DFT results

1. wurtzite GaN, Si–Fe complex (Si_Ga–Fe_Ga), charge +1, spin 5/2, about C1 symmetry, nucleus: Ga with 4 N at 1.95 Å, 3.2 Å from the atom with the most spin: PBEsol on HSE06 geometries C_Q(⁶⁹Ga) -2.18 MHz, local spin population from Voronoi analysis 0.015 electrons
2. monoclinic Ga2O3, Ca–C complex (Ca_Ga–C_O), charge 0, spin 1/2, on the O site with 3 Ga at a mean 1.91 Å and the Ga site with 6 O at a mean 2.00 Å, about C1 symmetry, nucleus: Ga with 6 O at 1.90 to 2.08 Å, 4.45 Å from the atom with the most spin: HSE06 C_Q(⁶⁹Ga) -11.5 MHz, EFG asymmetry parameter η 0.56, local spin population from Voronoi analysis 0.002 electrons, net s-electron spin within the atom's projector augmented-wave sphere 0.001 electrons, N_p↑ − N_p↓ in the atom's PAW sphere 0.001 electrons, d-orbital spin population in the atom's PAW sphere 0.001 electrons